| compound | space group | system | theory | remark | result |
|---|---|---|---|---|---|
| La2OSe2 | Cmc21 | (110) surface, 4.0 Å film | HISS | - | theoretical direct band gap 2.920 eV |
| TaNb2Co9 | R-3m | - | SOGGA | doubtful: it includes the strain energy of another functional's geometry | ΔE_f -0.24 eV atom⁻¹ |
| Br3 Ca1 In1 | - | slab model of the (010) surface, thickness of about 14 Å, with substitution of the outermost In by Li | r2SCAN | - | CBM depth below vacuum 2.73 eV |
| Al1 Ga1 In4 Sb6 | P3m1, trigonal | neutral vacancy on the antimony sublattice (site 4 of 6), 36 atoms per supercell, pure elements as reference | r2SCAN | doubtful | E_f 2.86 eV |